First-principles data

We ran DFT-LDA on Ru1 Ta2 V2 W1 (space group P4mm) (remark: doubtful: it includes the strain energy of another functional's geometry) and found that its formation energy referenced to the P4/mmm phases of Ta4WRu and V4WRu is 29.59 meV atom⁻¹.